Simulation summary

| crystal | space group | system | theory | remark | result |
|---|---|---|---|---|---|
| Y₂Pd₂Cu₃(100) | #12 | 8.9 Å slab | DFT-r2SCAN | - | surface energy 1.31 J/m2 |
| Sr₂Pd₅Au₅ | #47 | point defect In_Au (12-fold site), 1 in every 10 substituted | DFT-r2SCAN | - | ΔE_sub -0.48 eV |
| SrCaMgP₂ | #36 | - | DFT-r2SCAN | - | Debye characteristic temperature from elastic data 386.7 K |
| PtCu₃(100) | #139 | 5.6 Å slab | DFT-r2SCAN | - | mean nearest-neighbour (NN) spacing 2.544 Å; height difference between the highest and lowest nuclei in the film 3.715 Å; shortest interatomic contact 2.535 Å |
| Cd4Hg2Se3Te3 | P3m1 | Au substituting for Hg (next to 1 Se and 3 Te), 1 in 6 | DFT-PBEsol | doubtful: the moment doesn't fit the electron count, so bands are partly filled on this k-mesh | net μ_spin per cell 0.597 μ_B; highest spin moment of any atom 0.068 μ_B |
| Zr₃Fe₂Au | #123 | - | MACE-MPA-0 (machine-learned potential) | - | modulus of rigidity (Hill average) 36.01 GPa; E_Hill 99.11 GPa; C11 196.6 GPa; C12 70.33 GPa; C13 114.3 GPa; C33 236.2 GPa |
| Ba₂Ca₃Ag₂(110) | #12 | 8.4 Å slab | HSE12s | - | electron work function 2.55 eV |
| NaAu₃ZrTe₄ | #215 | neutral point defect V_Na, 36-site supercell, all Δμ = 0 relative to the elemental phases | DFT-PBEsol | doubtful | E_f 1.24 eV |
| Cu₂HfSe₃ | #2 | - | DFT-r2SCAN | - | unit-cell edge length a 3.855 Å; unit-cell edge length b 6.841 Å; c-axis length 9.765 Å |
| AcAt₃(0001) | #176 | 7.4 Å slab | DFT-r2SCAN | - | IP 5.83 eV |
| AgCu2Al4 | I4mm | (100) surface, 5.5 Å film | HSEsol | - | calculated E_g 0.00 eV |
| Y₃CoAl₃Si₂ | #157 | - | SCAN | - | density of electronic states g(E) within roughly 0.4 eV on either side of the Fermi level 0.310 states/eV per atom |
| ordered Zr₀.₅Ti₀.₅Si(100) | #31 | 7.4 Å slab | DFT-PBEsol | - | density of electronic states g(E) within roughly 0.2 eV on either side of the Fermi level 0.621 states/eV per atom |
| Hf₂ZrTi₅N₈ | #160 | point defect Cr_Ti (site 4 of 5), x_Cr = 20% | HSEsol | - | net μ_spin per cell 2.273 μ_B; highest spin moment of any atom 2.338 μ_B |
| TiRuRhIn(110) | #216 | 8.8 Å slab | DFT-PBEsol | - | density of electronic states g(E) within roughly 0.2 eV on either side of the Fermi level 0.578 states/eV per atom |
| TiTaNiAu | #99 | - | DFT-PBEsol | - | Debye characteristic temperature from elastic data 335.7 K |
| Ti₆Co₅Cu | #71 | - | DFT (LDA) | - | net magnetization 0.00 μB per atom |
| Sb6SeTe8 | C2/m | sheet, 2 layers | rVV10 | - | IP 5.04 eV |
| SrMgGa₄(112̄0) | #191 | 9.1 Å slab | DFT-r2SCAN | - | calculated E_g 0.00 eV |
| ordered In₀.₅Ga₀.₅Sb | #21 | neutral point defect V_Ga (site 2 of 2), 36-site supercell, all Δμ = 0 relative to the elemental phases | MS-PBEl | doubtful: it includes the strain energy of another functional's geometry | E_f 0.56 eV |
| BaSrPt₄GeSb₃ | #24 | - | OFR2 | doubtful: it includes the strain energy of another functional's geometry | formation energy per atom -0.81 eV/atom |
| NbPtSeSTe₂ | - | two-dimensional crystal | WC | - | density of electronic states g(E) within roughly 0.4 eV on either side of the Fermi level 0.515 states/eV per atom |
| K₄ZnSb₂(101̄0) | #166 | 5.1 Å slab | DFT (LDA) | - | IP 2.06 eV |
| Mg₂CdSe₂Te(100) | #36 | 6.5 Å slab | DFT-HSE06 | - | calculated E_g 3.26 eV |
| Ba₅V₅O₁₄ | #164 | - | DFT-PBEsol | - | density of electronic states g(E) within roughly 0.4 eV on either side of the Fermi level 0.386 states/eV per atom; spin polarization near the Fermi level 51.67 %; highest spin moment of any atom 1.380 μ_B |
| BaZnGa2Al | I-4m2 | neutral Al-on-Ga antisite, 25-atom cell, from the pure elements | SOGGA | doubtful: it includes the strain energy of another functional's geometry | E_f 0.42 eV |
| CaBiS₂Br | #12 | - | DFT-r2SCAN | - | unit-cell edge length a 13.43 Å; unit-cell edge length b 4.061 Å; c-axis length 10.13 Å |
| KMgTlSiTe4 | I222 | Br substituting for Te, 1 in 16 | TASK | - | net μ_spin per cell 1 μ_B; highest spin moment of any atom 0.288 μ_B |
| Lu₂Zr₂O₇(110) | #12 | 10.9 Å slab | DFT-HSE06 | - | calculated E_g 5.00 eV |
| K₂HgTe₂(010) | #12 | 3.5 Å slab | DFT-PBEsol | - | conduction band minimum below the vacuum level 2.70 eV |
| Si₃Ge₂Sn(010) | #8 | 8.0 Å layer with hydrogen surface passivation | sX-LDA | - | calculated lowest direct bandgap 1.345 eV |
| BaBiO₃ | #2 | point defect P_Bi (site 2 of 2), 1 in every 6 substituted | TM | - | density of electronic states g(E) within roughly 0.4 eV on either side of the Fermi level 0.057 states/eV per atom |